Computed values

Q: What does r2SCAN+rVV10 give for the etch step NF3(g) → 2 F (each on 1 Al) + NF (on 2 Al and 2 O), with the surface's Al-O formed, and Al-O parted (NF3 breaking its N-F bond) on bare a-Al₂O₃ (periodic slab with a lateral area of 1.11 nm²) (remark: one patch of a glass that a learned potential made)?
A: The theoretical thin-slab energy gap before the reaction step, taking surface states into account is 4.30 eV, the theoretical E_gap (thin slab, incl. surface states, TS) is 1.38 eV and the theoretical E_g of the thin slab with adsorbed products, surface states included is 4.50 eV.

Task: estimate the GGA-PBEsol result for the band of the rock of NH2 bonded to Al (mixed with the wag of NH2 bonded to Al; the lower in wavenumber of 2 such; one mode per cell) at the reacting site after the step N-H* + Hf(NMe2)4 → N-Hf(NMe2)3* + HNMe2 on AlN(10-10) surface with each top-layer Al capped by one NH₂ and each top-layer N by one H (lateral cell size 0.9 nm²) (remark: not checked against measurements; the product may have lower forms; less sure, as it couples to atoms that were held).
Answer: infrared intensity I_⊥ (per cell, field perpendicular to the surface plane) 0.4 km/mol

Task: estimate the harmonic transition-state theory on r2SCAN+rVV10//rev-vdW-DF2 result for Rh(c-CCHCHCHCH)(CO)₂* → Rh(CO)₂* + c-CCHCHCHCH* on Rh(100) (remark: the same calculation in rev-vdW-DF2 missed its lab check on barriers; an adsorbate's ring lies on the surface, and has nearly left its metal).
Answer: log10 of the forward rate coefficient in s⁻¹ at 200 °C 5.3, log10 of the forward rate coefficient in s⁻¹ at 300 °C 6.5 and log10 of the forward rate coefficient in s⁻¹ at 400 °C 7.4

Task: estimate the HSE06-D3(BJ)//r2SCAN+rVV10 result for the etch step (*N)2(*NH)Si(OCH3) + HCl(g) → (*N)2SiCl(OCH3)···*NH2 (HCl adding across the Si-N back bond (to *NH)) on β-Si3N4(0001) with 6.0 NH2 and 6.0 NH per nm² (1.50 nm² cell) (remark: not checked against measurements; a proton is already shared or passed in the adsorbed state).
Answer: binding energy of the reactant to the surface (negative if bound) -1.10 eV

Q: What does r²SCAN give for an oxygen vacancy with F added, close to the interface between Al₂O₃ and As-terminated In₀.₅Ga₀.₅As(001) (a-Al₂O₃ region, 1.8 Å from interface 1 (top face of As-terminated In₀.₅Ga₀.₅As(001) facing Al₂O₃)) (remark: one site in one model; not checked against measurements)?
A: The F binding energy (positive if bound) relative to interstitial F 4.9 Å into amorphous Al₂O₃, Fermi level at the VBM of In₀.₅Ga₀.₅As is 1.65 eV, the E_b (>0 bound) vs. interstitial F at 4.9 Å in a-Al₂O₃, E_F at mid-gap of In₀.₅Ga₀.₅As is 1.46 eV and the fluorine binding energy relative to the interstitial 4.9 Å inside amorphous Al₂O₃, with the Fermi level at the In₀.₅Ga₀.₅As conduction band minimum (positive if bound) is 1.27 eV.

Q: What does RPBE on r2SCAN geometries give for Rhᵢ migration in TiN (No. 225) (remark: not checked against measurements)?
A: The migration barrier in all three dimensions is 0.51 eV and the dissolution energy of Rh at the rate-limiting saddle point (reference: bulk rhodium) is 9.33 eV.

Q: What does harmonic transition-state theory on RPBE//rev-vdW-DF2 give for the decomposition of surface-bound N₂H₄ to surface-bound NH₂NH and H on Ir(111) with 2.9 coadsorbed PF₃ per nm² (simulation cell of 1.03 nm² in the surface plane) (remark: any barrier to entering the layer is left out)?
A: The log10 of the reactive sticking probability at 300 °C, assuming no blocking by the layer is -4.6.

Q: What does r2SCAN+rVV10 give for the reaction O-AlMeCl* + OH → O-AlCl(OH)* + Me (ligand's substitution by a radical; following O-H* + AlMe2Cl → O-AlMeCl* + CH4; the grafted Al is bonded to one O and one OH of the surface) on silanol-terminated SiO₂(101) in the α-cristobalite structure, α_OH = 4.9 OH/nm² (single silanols only) (1.63 nm² slab cell)?
A: The zero-point energy correction to the reaction energy from the separated reactants to the separated products is -0.02 eV.